First-principles data

Ge1 Ru1 Sc1(10-10) surface in P-62m, 11.9 Å thin film by r2SCAN (remark: doubtful: it includes the strain energy of another functional's geometry) -> surface formation energy 2.07 J/m2
TiWGe2Si2 in F222, (110) surface, 8.2 Å film by r2SCAN (remark: doubtful: it includes the strain energy of another functional's geometry) -> surface formation energy 1.94 J/m2
TaMo in Cmmm, (100) surface, 9.6 Å film by PET-OMAD-S (machine-learned potential) -> surface formation energy 3.35 J/m2
copper (Cu), (110) surface, 5.1 Å thin film by PBEsol -> surface formation energy 1.89 J/m2 [experimental value: Cu (Fm-3m): mean surface energy = 1.7 J/m² (approximate, solid-vapour)]
ordered Ta0.5Nb0.5N(10-10) surface in P-3m1, 7.5 Å thin film by WC (remark: doubtful: it includes the strain energy of another functional's geometry) -> surface formation energy 2.50 J/m2
cadmium sulfide (CdS) in P6_3/mmc, (11-20) surface, 11.5 Å thin film by r2SCAN+D3(BJ) (remark: doubtful: it includes the strain energy of another functional's geometry) -> surface formation energy 0.75 J/m2
PdSe2 in Pa-3, (010) surface, 12.7 Å film by PBE (remark: doubtful: it includes the strain energy of another functional's geometry) -> surface formation energy 0.08 J/m2
Cu3Sn in P63/mmc, (0001) surface, 4.2 Å film by MACE-MPA-0 (machine-learned potential) -> surface formation energy 0.78 J/m2